an N dangling bond (backed by three Ga) near the interface of SiO2 on the polar faces of GaN, 1.0 Å into the GaN from interface 2, the N face, (000-1), of GaN against SiO2 by DFT-HSE06 (remark: one site in one model; this method failed its lab check on Si and SiC) → position of the vertical 0 → -1 level above the top of the valence band of GaN 2.49 eV, Franck-Condon relaxation energy in charge state -1 after the vertical transition from 0 0.81 eV, position of the vertical -1 → 0 level above the top of the valence band of GaN 0.93 eV, Franck-Condon relaxation energy in charge state 0 after the vertical transition from -1 0.75 eV, mass-weighted atomic displacement on charge capture or emission, ΔQ (0/-1) 2.1 amu^½ Å
near-interface N dangling bond with two Si back bonds for Si3N4 on polar-oriented GaN, 3.4 Å into amorphous Si3N4 from interface 2 (N face, (000-1), of GaN) by DFT-HSE06 (remark: one site in one model; this method missed its lab check) → position of the vertical 0 → -1 level above the top of the valence band of GaN 2.63 eV, Franck-Condon relaxation energy in charge state -1 after the vertical transition from 0 0.92 eV, position of the vertical -1 → 0 level above the top of the valence band of GaN 0.92 eV, Franck-Condon relaxation energy in charge state 0 after the vertical transition from -1 0.79 eV, mass-weighted atomic displacement on charge capture or emission, ΔQ (0/-1) 1.5 amu^½ Å